Computed values

| compound | space group | case | theory | calculated largest gap near E_F [eV] | calculated electronic gap between occupied and empty levels [eV] |
|---|---|---|---|---|---|
| Mg2BeCdS4 | R3m | Mn substituting for Cd (site 1 of 2), 1 in 6 | SOGGA | 1.585 | 1.585 |